## Mg3NiO4 [Cmmm], neutral Ni vacancy, 32-atom cell
AK13 results
net spin magnetization integrated over the cell: 3.999 μ_B
largest on-site spin moment: 1.317 μ_B

## monoclinic Cd<sub>2</sub>Mg<sub>3</sub>O<sub>7</sub>Zn<sub>2</sub> [Cm], copper at the magnesium position (Cu<sub>Mg</sub>) (site 3 of 3), 1/9 substitution
BLYP+U results
net spin magnetization integrated over the cell: 1 μ_B
largest on-site spin moment: 0.782 μ_B

## güggenite (Cu<sub>2</sub>MgO<sub>3</sub>), chromium at the copper position (Cr<sub>Cu</sub>), 1/16 substitution
GGA-PBEsol results
remark: doubtful
electronic DOS in a window of about ±0.4 eV centered on the Fermi energy: 0.349 states/eV per atom
net spin magnetization integrated over the cell: 2.529 μ_B

## In2AlAs3 [P-3m1], (10-10) surface, 10.2 Å film
r²SCAN results
electronic DOS in a window of about ±0.2 eV centered on the Fermi energy: 0.337 states/eV per atom

## trigonal Ni<sub>7</sub>Ti<sub>5</sub> [P-3m1], copper at the nickel position (Cu<sub>Ni</sub>) (12-fold site), 1/21 substitution
HSE results
electronic DOS in a window of about ±0.4 eV centered on the Fermi energy: 0.780 states/eV per atom

## trigonal C<sub>4</sub>Si<sub>2</sub>Ti<sub>5</sub>W [P3m1], neutral silicon vacancy (V<sub>Si</sub>) (next to 3 Ti and 3 W), 48-site supercell, all Δμ = 0 relative to the elemental phases
r²SCAN results
remark: doubtful
formation energy: 1.79 eV

## rhombohedral Cu<sub>5</sub>Mo [R-3c], neutral copper vacancy (V<sub>Cu</sub>) (next to 10 Cu and 2 Mo), supercell size: 36 atoms, chemical potential limit: Cu-rich
r²SCAN+SOC results
remark: doubtful: it includes the strain energy of another functional's geometry
formation energy: 1.03 eV

## orthorhombic F<sub>7</sub>FrY<sub>2</sub> [Cmmm], neutral native yttrium interstitial (Y<sub>i</sub>), 30-site supercell
GGA-PBEsol results
net spin magnetization integrated over the cell: 1 μ_B
largest on-site spin moment: 0.192 μ_B

## monoclinic Ge<sub>3</sub>Si<sub>5</sub>Sn<sub>8</sub> [Pm], gallium at the tin position (Ga<sub>Sn</sub>) (site 2 of 8), 1/16 substitution
HSE results
ΔE<sub>sub</sub>: -0.22 eV

## orthorhombic CsRbCd₂SbAs [Imm2, orthorhombic]
vdW-DF-cx results
remark: doubtful: it includes the strain energy of another functional's geometry
formation energy referenced to the P4mm phases of CsRbCd<sub>2</sub>Sb<sub>2</sub> and CsRbCd<sub>2</sub>As<sub>2</sub>: 10.57 meV per atom

## monoclinic C<sub>4</sub>Si<sub>3</sub>W [Cm]
PET-OMAD-S (machine-learned potential) results
ΔH<sub>f</sub>: 0.15 eV per atom

## Pd5Se2 [C2/c], (001) surface, 8.2 Å film
r²SCAN results
electronic DOS in a window of about ±0.2 eV centered on the Fermi energy: 0.586 states/eV per atom

## La4InGe [P21/m]
GGA-PBEsol results
electronic DOS in a window of about ±0.4 eV centered on the Fermi energy: 1.151 states/eV per atom

## hexagonal Co<sub>2</sub>Pd [P-62m], neutral cobalt vacancy (V<sub>Co</sub>) (next to 6 Co and 6 Pd), supercell size: 36 atoms, chemical potential limit: Pd-rich
optPBE-vdW results
remark: doubtful: it includes the strain energy of another functional's geometry
formation energy: 1.57 eV

## AlN<sub>3</sub>Sc<sub>2</sub>, (100)-oriented film, film thickness ~11 Å, {211}-oriented with respect to the parent cubic axes, Ga in place of the outermost Sc
GGA-PBEsol results
theoretical band gap: 0.00 eV

## rhombohedral BaGa<sub>2</sub>Pt [R-3m], (11-20) surface, film thickness 4.3 Å
HSE results
WF: 2.70 eV